Calculated properties

a-SiO₂ (4.1 OH/nm²), reaction O-H* + Hf(NMe2)4 → O-Hf(NMe2)3* + HNMe2 (Hf(NMe2)4 = tetrakis(dimethylamido)hafnium) at a full inhibitor layer of 2,2,6,6-tetramethyl-3,5-heptanedione (enol) (bound by Hthd + OH* → C11H19O2* + H2O; 1.4 per nm²), cell footprint 1.45 nm² / r²SCAN+rVV10 (remark: not checked against measurements; from a constrained structure, not a true saddle; one patch of a glass that a learned potential made; the reference layer relaxed to a lower form; the slab has a lower form) / ETS − E(separated reactants): 0.34 eV / activation energy from the adsorbed state: 1.23 eV